When Sn on In's site next to Zn on Ga's site in InGaZnO4 (P2/m) (with its cations ordered, on the In site with 6 O neighbours at a mean 2.19 Å, net spin 1 μB at charge +1 and 0 μB at charge 0) is calculated with HSE06, the (1+/0) charge transition level above the VBM is 0.38 eV and the (1+/0) charge transition level below the CBM is 2.64 eV.
When the gas-phase reaction TaCl5(AsH3) → TaCl5 + AsH3 is calculated with a collision-limit estimate on PBE0-D3(BJ) (remark: not checked against measurements), the log10 of an upper bound on the high-pressure rate constant in s⁻¹ at 200 °C is 11.8 and the log10 of an upper bound on the high-pressure rate constant in s⁻¹ at 300 °C is 12.7.
When the band of the O-H stretch of weakly hydrogen-bonded OH bonded to Si (the lower in wavenumber of 2 such; one mode per cell) at the reacting site before the step O-HfCl3* + glycol → O-HfCl2(OCH2CH2OH)* + HCl (earlier: HfCl4 binds at O-H and loses Cl as HCl) on alpha-cristobalite SiO2 (101) surface carrying 4.9 × 10¹⁴ single silanols/cm² (computational cell 1.6 nm² in area) is calculated with PBEsol, the d_avg of the bonds involved in the stretching mode is 0.984 angstrom.
We ran r2SCAN + T-matrix on Cu(C) in 4H-CSi (4H, C(k) site, neutral charge state, 3 unpaired electrons) (remark: not checked against measurements; leaves out scattering by the defect's spin or reorientation) and found that its lowest resonance frequency in phonon scattering from the phase shifts, including broad resonances is 4.2 THz.
When Ag(Zr) in m-O2Zr is calculated with DD-RSH-CAM, the Δr(Ag) from the lattice site, q = +1 is 0.64 angstrom.
When I trapped at a vacancy of Si in RhSi (Pnma) (I next to 6 Rh and 4 Si) is calculated with PBEsol on rescaled r2SCAN geometries (remark: not checked against measurements; the lowest interstitial has a host atom off its site, which may take a high barrier to reach; the small cell strains the interstitial, raising its energy), the E_b of interstitial I to the vacancy (no ZPE, E_b > 0 for attraction) is 5.55 eV and the E_b(I–vacancy) for interstitial I (positive = bound, incl. r²SCAN ZPE) is 5.55 eV.
When perovskite NaTaO3 ((111) film at -2% biaxial strain, space group P21/c) is calculated with r2SCAN+rVV10 (remark: not checked against measurements), the normalised weight w_O at the valence band edge is 0.98, the fractional contribution of tantalum to the conduction band edge is 0.94 and the fractional contribution of oxygen to the conduction band edge is 0.05.
When TiO2 (I41/amd) (anatase structure, in tension along [110], other stresses relaxed) is calculated with r2SCAN (remark: past the first instability in r2SCAN), the volume change at 7.5% tensile strain is 1.5 %, the volume change at 10% tensile strain is 2.1 %, the volume change at 12.5% tensile strain is 2.8 %, the volume change at 15% tensile strain is 3.6 %, the volume change at 17.5% tensile strain is 4.4 % and the volume change at 20% tensile strain is 5.4 %.
We ran harmonic transition-state theory on RPBE//rev-vdW-DF2 on the reaction Ru(cymene)(chd)* → Ru(cyclo[C(CH(CH3)2)CHCHC(CH2)CHCH])(chd)* + H* on Ru(0001) (chd: 1,3-cyclohexadiene, cymene: p-cymene) (remark: an adsorbate's ring lies on the surface, and has nearly left its metal) and found that its log10 of the site-normalized backward rate constant in s⁻¹ at unit coverages, 300 °C is -5.7.
When ZnO (P63mc) with Sc on 1.39% of the Zn sites (5.9×10²⁰ cm⁻³) (periodic array of neutral dopants, at the undoped r2SCAN lattice, no spin-orbit coupling) is calculated with TASK on r2SCAN geometries (remark: not checked against measurements), the impurity scattering potential for electrons (rms matrix element times cell volume) at q = 0.40 Å⁻¹ and 0.54 eV from the conduction band edge is 27 eV Å³.
When Re on Al's site in TiAlN2 (I41/amd) (an ordered alloy) is calculated with optB86b-vdW on r2SCAN geometries (remark: not checked against measurements), the Re impurity formation energy, referenced to bulk Re and bulk Al is 2.54 eV.
When the reaction Hf(NH)F2* → HfNF2* + H* on Hf/N-terminated HfN(100) is calculated with harmonic transition-state theory on optB88-vdW//rev-vdW-DF2 (remark: the same calculation in rev-vdW-DF2 missed its lab check on barriers; the barrier may be too low, as DFT didn't follow the whole path), the log10 of the rate constant of the forward reaction in s⁻¹ at 200 °C is 2.1, the log10 of the rate constant of the forward reaction in s⁻¹ at 300 °C is 3.8, the log10 of the rate constant of the forward reaction in s⁻¹ at 400 °C is 5.0 and the log10 of the site-normalized backward rate constant in s⁻¹ at unit coverages, 300 °C is 4.0.
We ran HSE06 on polar o-ZrO2 co-doped on the cation sublattice with La (3.12%) and V (3.12%) (fully relaxed Zr30LaVO64 supercell, one special quasi-random structure) (remark: not checked against measurements) and found that its ⟨ε_∞⟩ is 4.71.
We ran r2SCAN molecular dynamics on the recoil ejection of Br from the surface of hydroxylated m-HfO2 (-111) with 2.3/nm² terminal OH and 2.3/nm² bridging OH, subsequently modified by replacing OH with Br (0.8/nm²) (Br recoil perpendicular to and away from the surface, outermost site, 3 Br–Hf surface bonds, cell area 1.31 nm², 0 K) (remark: not checked against measurements; it probably comes clear as an ion, and the cost of making it neutral is counted) and found that its recoil ejection threshold is 5.50 eV and its threshold recoil energy normalized to the frozen-atom removal energy is 1.09.
We ran r2SCAN on an O atom (bonded to 2 In and 2 Zn; 3.87 Å from the defect) at interstitial H (charge +1; as a hydroxyl; nearest metals Zn at 2.2 Å, Zn at 2.5 Å, In at 2.7 Å, In at 2.8 Å and Zn at 2.8 Å) in amorphous In-Zn oxide (In:Zn = 1:3) (remark: not checked against measurements; a learned potential made the glass; without the cell's charged background, about 0.2 eV higher per unit of positive charge; with the core hole its sign may differ) and found that its initial-state O 1s core-level binding energy shift relative to the O average in the defect-free film is 0.51 eV and its initial-state O 1s core-level shift (CLS) from the same atom's binding energy in the pristine structure is 0.07 eV.
We ran r2SCAN+rVV10//rev-vdW-DF2 on the reaction SiH2I2* → SiH2I* + I* on Co/Si-terminated CoSi(100) precovered with 5.1 I per nm² (1.17 nm² cell) (remark: the same calculation in rev-vdW-DF2 missed its lab check on clean surfaces' barriers; the layer rearranges into a higher form than its reference, and a lower one may exist; the search may have missed a lower arrangement of the layer; only an estimate, as no saddle converged; the slab's lower magnetic state isn't used) and found that its E_a of the reverse step, with the products adsorbed apart as the reference is 0.50 eV.
We ran r2SCAN on F(O)-Al(Ti) in antiferrodistortive O3SrTi (q = 0, on O with 2×Ti at 1.96 Å and 4×Sr at 2.76 Å) (remark: such values missed their lab check) and found that its initial-state O 1s BE shift vs. the perfect crystal (avg. of 4 atoms, 2.1 Å from defect center) is -0.17 eV, its initial-state shift in O 1s core-electron binding energy (ΔCEBE) from its perfect-crystal value, for a single atom 2.8 Å from the defect center is -0.13 eV, its initial-state O 1s BE shift vs. the perfect crystal (avg. of 3 atoms, 3.5 Å from defect center) is -0.01 eV, its initial-state shift in O 1s core-electron binding energy (ΔCEBE) from its perfect-crystal value, for a single atom 3.6 Å from the defect center is 0.04 eV, its initial-state shift in O 1s core-electron binding energy (ΔCEBE) from its perfect-crystal value, for a single atom 4.8 Å from the defect center is 0.13 eV and its initial-state shift in O 1s core-electron binding energy (ΔCEBE) from its perfect-crystal value, for a single atom 5.0 Å from the defect center is 0.42 eV.
We ran r2SCAN on an O atom (bonded to 2 In and 1 Ga; 3.75 Å from the defect) at interstitial H (charge -1; as a hydroxyl; nearest metals Ga at 2.5 Å, In at 2.6 Å, In at 2.7 Å, Zn at 2.8 Å and In at 2.8 Å) in amorphous In-Ga-Zn oxide (In:Ga:Zn = 3:1:1) (remark: such values missed their lab check; a learned potential made the glass; it may ionize in a larger cell; metals trap two of the electrons, and in HSE06 such forms are almost never as stable as charge +1) and found that its C_Q(¹⁷O) is 6.10 MHz and its electric-field-gradient (EFG) asymmetry η is 0.56.
When an O atom (bonded to 3 Ga; 1.62 Å from the defect) at interstitial H (charge +1; as a hydroxyl; nearest metals Ga at 2.4 Å, Ga at 2.4 Å, Ga at 2.6 Å, Ga at 2.7 Å and Ga at 3.4 Å) in amorphous Ga2O3 is calculated with HSE06 on r2SCAN geometries (remark: such values missed their lab check; a learned potential made the glass), the C_Q(¹⁷O) is -4.25 MHz.
When CHOH/Rh(111) precovered with hfac at a density of 1.3 nm⁻² (1.57 nm² cell, hfac: hexafluoroacetylacetonate) is calculated with rev-vdW-DF2 (remark: this method missed its lab check on clean surfaces; the clean surface's cell may differ in width), the adsorption energy relative to that on the clean surface (positive = destabilized) is -0.22 eV.
When cyclo[C(CH3)(Si)CHCHCHCH] adsorbed on Si-terminated ZrSi2(021) (axes c < a < b) is calculated with r2SCAN+rVV10//rev-vdW-DF2 (remark: the same calculation in rev-vdW-DF2 missed its lab check), the ΔE_form with CH4, SiH4 and H2 gases as the energy reference is 6.08 eV.
We ran rev-vdW-DF2 on the reaction Co(iPr-amd)2(g) + 5 SiH2Cl2(g) → CoSi2(s) + 3 SiCl2(g) + 6 C2H2(g) + 4 HCN(g) + 12 H2(g) + 4 HCl(g) (iPr-amd: N,N'-diisopropylacetamidinate) (remark: this method missed its lab check, putting depositions too far uphill) and found that its electronic energy change of the reaction, ΔE is 30.16 eV, its Gibbs free energy of reaction at 200 °C and 1 bar partial pressure of each gas is 11.32 eV, its Gibbs free energy of reaction at 300 °C and 1 bar partial pressure of each gas is 8.06 eV and its Gibbs free energy of reaction at 400 °C and 1 bar partial pressure of each gas is 4.77 eV.
When Al on Zn's site next to N on Se's site in zinc-blende ZnSe (F-43m) (charge 0, C3v symmetry, local vibrational mode: the 3rd highest of 4) is calculated with r2SCAN, the 2nd largest fractional contribution to the mode kinetic energy among the 3 Se neighbours 2.49 Å away from the Al of the defect is 0.03, the squared amplitude of the normalised mass-weighted eigenvector on a Se atom 2.49 Å from the defect Al, 3rd largest of 3 such values is 0.03 and the displacement angle θ relative to ⟨111⟩ (defect Al) is 0 degrees.
We ran r2SCAN on an O atom (bonded to 3 In; to 3 In and 1 Ga without the defect; 3.16 Å from the defect) at an O vacancy holding one H (charge -1; as H on metal; the missing O was bonded to 1 In and 2 Ga; nearest metals Ga at 1.7 Å, Ga at 1.9 Å, In at 1.9 Å, In at 3.2 Å and In at 3.3 Å) in amorphous In-Ga oxide (In:Ga = 2:1) (remark: not checked against measurements; a learned potential made the glass; it may ionize in a larger cell; metals trap two of the electrons, and in HSE06 such forms are almost never as stable as charge +1; without the cell's charged background, about 0.2 eV higher per unit of positive charge; with the core hole its sign may differ) and found that its initial-state O 1s core-level binding energy shift relative to the O average in the defect-free film is 0.06 eV and its initial-state O 1s core-level shift (CLS) from the same atom's binding energy in the pristine structure is -0.20 eV.